Calculated properties

| compound | symmetry | system | method | remark | result |
|---|---|---|---|---|---|
| wurtzite AlN with Mg on 8.33% of the cation sites and Si on 8.33% of the cation sites | - | (0001) film at -1% biaxial strain, one quasi-random Al40Mg4Si4N48 cell | r²SCAN+rVV10 | - | average Bader charge per Al atom 2.50 e; average Bader charge per Mg atom 1.69 e; average Bader charge per Si atom 3.15 e; average Bader charge per N atom -2.49 e |
| amorphous InGaZnO4 (a-InGaZnO4) | - | O atom (neighbours Zn at 2.09 Å (which has 5 O), Ga at 2.11 Å (5 O), In at 2.14 Å (5 O), In at 2.18 Å (5 O)), defect-free, quenched sample 2 | r²SCAN ΔSCF | not checked against measurements; a learned potential made the glass | XPS chemical shift ΔE_b of the O 1s level relative to its mean in the defect-free film -0.35 eV |
| bare α-quartz SiO2(0001), closed by siloxane bridges | - | reaction SiMe3(NMe2) → SiMe3* + NMe2* (dissociative adsorption), 1.44 nm² cell | ωB97M-V//r²SCAN+rVV10 | r2SCAN+rVV10 missed its lab check on barriers; may be largely strain | activation barrier from the adsorbed state 3.39 eV; E_TS relative to separated reactants 2.82 eV; backward reaction barrier 0.07 eV; energetic span of the reaction path (largest rise from any state to a later one) 3.39 eV |
| dissociation of adsorbed CH3C into adsorbed CH2C and adsorbed H on the Ru/Si-terminated (110) surface of CsCl-type RuSi | - | - | harmonic transition-state theory on rev-vdW-DF2 | this method missed its lab check on barriers | lg(k_fwd/s⁻¹) at 200 °C 8.7; lg(k_fwd/s⁻¹) at 300 °C 9.4; lg(k_fwd/s⁻¹) at 400 °C 9.9; log10 of the reverse reaction rate per site in s⁻¹ at unit coverages and 300 °C 9.0 |
| AlAu | P2_1/m, monoclinic | off-center Cl_Au, the 2e Au site whose nearest neighbor is Al at 2.61 Å, cell with β = 92° | RPBE | not checked against measurements | relative formation energy of Cl (most stable site = 0) under extreme Au-rich conditions, at which a native defect forms at no energy cost 0.00 eV; relative formation energy of Cl (most stable site = 0) under extreme Al-rich conditions, at which a native defect forms at no energy cost 0.00 eV; formation energy above that of the most favorable Cl site, for chemical potentials at the middle of their allowed range 0.00 eV |
| vacuum-separated ZrO2 (001) slab containing 6 cation layers and constructed from the monoclinic structure (space group P21/c) | - | 2×1 cell, bare | r²SCAN+rVV10 | not checked against measurements | layer-averaged bond length for cation layer 1 (layer 1 outermost, both faces averaged) 2.053 Å; layer-averaged bond length for cation layer 2 (layer 1 outermost, both faces averaged) 2.141 Å; layer-averaged bond length for cation layer 3 (layer 1 outermost, both faces averaged) 2.145 Å |
| gaseous AlCl3(C2H4) | - | name: trichloro(ethylene)aluminium | ωB97X-D3(BJ) | - | zero-point energy 1.606 eV |
| CN4Si2 | Aea2, orthorhombic | S-on-N substitution, on the 8b site with 1 C neighbours at a mean 1.21 Å, with the pure elements as reservoirs | r²SCAN with HSE06 band edges | not converged with the cell's size; not checked against measurements | E_form (E_F at midgap) 2.48 eV; lowest-formation-energy charge state at midgap 0.00 e |